Computed values

With DFT-r2SCAN, we obtain for Ac<sub>2</sub>SnI<sub>2</sub> [R-3m] a mass density of 5.96 g/cm3, an energy relative to the most stable decomposition products of -42 meV/atom and a cohesive energy E<sub>c</sub> of 3.99 eV atom⁻¹.
Calculations on Ni<sub>3</sub>RuSi<sub>4</sub> [R3] with DFT-r2SCAN yield a mass density of 7.02 g/cm3, an energy relative to the most stable decomposition products of 35 meV/atom, a cohesive energy E<sub>c</sub> of 5.36 eV atom⁻¹ and a N(E<sub>F</sub>) of 0.32 per eV per atom.
With DFT-PBEsol, we obtain for Ti<sub>6</sub>GaC [R-3] a mass density of 5.07 g/cm3, an energy relative to the most stable decomposition products of 95 meV/atom and a N(E<sub>F</sub>) of 1.08 per eV per atom.
Calculations on Dy<sub>2</sub>Fe<sub>12</sub>Al<sub>5</sub> [R3m] with DFT-r2SCAN yield a mass density of 6.86 g/cm3, an energy relative to the most stable decomposition products of 62 meV/atom and a N(E<sub>F</sub>) of 0.64 per eV per atom.
Calculations on Ag<sub>2</sub>ZrTe<sub>3</sub> [C2/m] with r2SCAN+rVV10 yield a mass density of 6.87 g/cm3, an energy relative to the most stable decomposition products of 7 meV/atom and a cohesive energy E<sub>c</sub> of 3.87 eV atom⁻¹.
With DFT-r2SCAN, we obtain for Zr<sub>5</sub>O<sub>2</sub>N<sub>4</sub> [C2/m] a mass density of 6.46 g/cm3, an energy relative to the most stable decomposition products of 218 meV/atom, a cohesive energy E<sub>c</sub> of 7.07 eV atom⁻¹ and a N(E<sub>F</sub>) of 0.32 per eV per atom.
With DFT-r2SCAN, we obtain for Y<sub>17</sub>Zr<sub>6</sub>MoO<sub>36</sub> [P1] a mass density of 5.24 g/cm3, an energy relative to the most stable decomposition products of 130 meV/atom and a cohesive energy E<sub>c</sub> of 7.15 eV atom⁻¹.
With DFT-r2SCAN, we obtain for Ac<sub>2</sub>Au<sub>3</sub>Zn [Fmmm] a mass density of 11.85 g/cm3, an energy relative to the most stable decomposition products of -8 meV/atom, a cohesive energy E<sub>c</sub> of 3.97 eV atom⁻¹ and a N(E<sub>F</sub>) of 0.48 per eV per atom.